First-principles data

[optB88-vdW//rev-vdW-DF2] the reaction CH2CC* → CH2* + C2* on Mo(111) (remark: not checked against measurements): reaction energy (each species adsorbed separately) = -0.04 eV